{"compound": "Ti2Zr2O", "space_group": "P4/mmm, tetragonal", "system": "+1.6% biaxial strain in the (110) plane", "method": "r2SCAN", "density of states within about 0.2 eV of the Fermi energy [states/eV per atom]": 0.967, "strain energy [meV per atom]": 6.480, "mean in-plane stress (negative in compression) [GPa]": 4.005}
{"compound": "Hf5CrMn6", "space_group": "Immm, orthorhombic", "method": "MACE-MPA-0 (machine-learned potential)", "remark": "without LO-TO splitting", "maximum zone-center phonon frequency (no LO-TO splitting) [1/cm]": 211}
{"compound": "Gd2NiAl4Si2", "space_group": "I4/mmm, tetragonal", "method": "PBEsol", "magnetization M [μ_B/atom]": 1.6}
{"compound": "FeMn", "space_group": "Pmma, orthorhombic", "method": "RPA@PBEsol", "remark": "doubtful: it includes the strain energy of another functional's geometry", "E_f [eV per atom]": 0.1}
{"compound": "Ru2CoSi", "space_group": "F-43m", "method": "optPBE-vdW", "magnetization M [μ_B/atom]": 0.6}
{"compound": "Cu2VGaO4", "space_group": "P-6m2, hexagonal", "method": "MACE-MPA-0 (machine-learned potential)", "lowest q = 0 optical phonon frequency ν_opt (minus sign if imaginary) [1/cm]": 29.96}
{"compound": "MnSnGe", "space_group": "I4mm, tetragonal", "method": "WC", "E_f [eV per atom]": 0.1}
{"compound": "Fe3NiN4", "space_group": "P-43m, cubic", "method": "PBEsol+SOC", "density of states within about 0.2 eV of the Fermi energy [states/eV per atom]": 0.607}
{"compound": "Ta5Ni", "space_group": "P63/mmc, hexagonal", "method": "BLYP", "density of states within about 0.4 eV of the Fermi energy [states/eV per atom]": 0.937}
{"compound": "Ba2WGaO6", "space_group": "Fm-3m, cubic", "method": "r2SCAN", "bulk elastic modulus [GPa]": 177}
{"compound": "MgSi2O5", "space_group": "Cmcm", "system": "on the lattice of MgTi2O5", "method": "HSE06+BSE", "real part of the complex refractive index at 589 nm with excitonic effects": 1.885}
{"compound": "Nb3VPt8", "space_group": "Immm", "method": "HSE06", "theoretical E_g [eV]": 0.0}
{"compound": "Ag2GeSSe2", "space_group": "Cmc21, orthorhombic", "method": "r2SCAN+rVV10", "remark": "doubtful: it includes the strain energy of another functional's geometry", "E_f [eV per atom]": -0.2}
{"compound": "TiCu2Pt", "space_group": "P4/mmm, tetragonal", "method": "PBEsol", "E_f [eV per atom]": -0.3}
{"compound": "ordered Cd0.25Mg0.75Te", "space_group": "Pmm2, orthorhombic", "method": "HSE06", "photon energy at which the absorption coefficient reaches 10 μm⁻¹ [eV]": 3.639, "power reflection coefficient at 589 nm [%]": 17.95, "optical constant n at 589 nm": 2.471, "extinction coefficient k at 589 nm": 0.000, "optical constant n at 193 nm": 2.054, "extinction coefficient k at 193 nm": 1.755}
{"compound": "VF3 (vanadium(III) fluoride)", "space_group": "Pm-3m, cubic", "system": "spins parallel", "method": "AM05", "density of states within about 0.4 eV of the Fermi energy [states/eV per atom]": 0.592, "spin polarization near E_F [%]": 99.93, "largest on-site spin moment [μB]": 1.590}
{"compound": "Hf5Au3", "space_group": "P4/mmm", "method": "r2SCAN", "remark": "without LO-TO splitting", "maximum zone-center phonon frequency (no LO-TO splitting) [1/cm]": 163}
{"compound": "CaOsF6", "space_group": "R-3m", "method": "r2SCAN", "magnetization M [μ_B/atom]": 0.2}
{"compound": "AgSnGaF6", "space_group": "P3, trigonal", "system": "+1.5% biaxial strain in the (0001) plane", "method": "r2SCAN+rVV10", "a-axis lattice constant [Å]": 5.645, "lattice parameter c [Å]": 4.300, "crystallographic density D_x [g cm⁻³]": 5.743, "average nearest-neighbor distance ⟨d_NN⟩ [Å]": 2.030, "minimum first-shell distance around Sn [Å]": 2.375, "maximum first-shell Sn–neighbour separation r_max [Å]": 2.482}
{"compound": "Ba2MnSe4", "space_group": "Fmmm, orthorhombic", "system": "-3% uniaxial strain along [100]", "method": "PET-OMat-S (machine-learned potential)", "remark": "not the ground state", "volume per atom [Å3/atom]": 29}
{"compound": "MnFe5Pt2", "space_group": "I4/mmm, tetragonal", "method": "PET-OMat-S (machine-learned potential)", "E_f [eV per atom]": -0.1}
{"compound": "Ba2CoAgN", "space_group": "P4/mmm, tetragonal", "method": "BEEF-vdW", "elastic stiffness constant C33 [GPa]": 190.3, "elastic stiffness constant C44 [GPa]": 19.12, "Poisson's ratio (Voigt–Reuss–Hill average)": 0.276, "longitudinal wave speed c_L in a polycrystal [km s⁻¹]": 3.812, "aggregate shear-wave velocity V_S [km s⁻¹]": 2.119, "Debye temperature Θ_D from the average sound velocity [K]": 241.7}
{"compound": "LiP3O8", "space_group": "C2/m, monoclinic", "method": "SevenNet-0 (machine-learned potential)", "Voigt–Reuss–Hill shear modulus [GPa]": 23.27, "polycrystalline Young's modulus (Hill) [GPa]": 59.63, "Poisson's ratio (Voigt–Reuss–Hill average)": 0.281, "longitudinal wave speed c_L in a polycrystal [km s⁻¹]": 5.360, "aggregate shear-wave velocity V_S [km s⁻¹]": 2.958, "Debye temperature Θ_D from the average sound velocity [K]": 430.4}
{"compound": "Ag2HgSiSe2Te2", "space_group": "Fmm2, orthorhombic", "method": "PET-MAD-S 1.6 (machine-learned potential)", "volume per atom [Å3/atom]": 29}